1. Ga4Al2PSb5 (R3): HSE06 hybrid DFT theoretical energy band gap 0.64 eV
2. Sr₃PdP₄ (Immm, orthorhombic), (010) slab, 13.6 Å film: r2SCAN meta-GGA theoretical energy band gap 0.00 eV